LDA predicts that monoclinic Ga3Zn3Pd2AgSr3 in Cm (remark: doubtful: it includes the strain energy of another functional's geometry) has a ΔH_mix relative to SrPdZnGa (R3m) and SrAgZnGa (R3m) of 5.401 meV atom⁻¹.